GeSe₂ (I4̄2d) by DFT-LDA (remark: doubtful: it relaxed to a cell whose proportions differ from the given one's by over 8%) -> atomic volume 25.2 A^3/atom